compound & space group & case & method & remark & ΔE_f [eV/atom] \\
\hline
YCuSe2 & P3m1 & - & DFT-r2SCAN & - & -1.4 \\
Na2BeGeSe4 & No. 82 & - & DFT-PBEsol & - & -0.7 \\
SiTe & No. 36 & two-dimensional crystal, 1 layer & rVV10 & - & 0.1 \\
Y6As5Bi & No. 12 & - & r2SCAN+SOC & doubtful: it includes the strain energy of another functional's geometry & -1.7 \\
Nb8Sn3AuC4 & No. 44 & - & DFT-PBEsol & - & -0.5 \\
YLuCl2F4 & I4/mmm & - & DFT-PBEsol & - & -3.5 \\
RhNiZn2 & Fm-3m & - & PET-OMat-S (machine-learned potential) & - & -0.3 \\
Cu2HgSnSeS3 & No. 8 & - & BEEF-vdW & doubtful: it includes the strain energy of another functional's geometry & -0.3 \\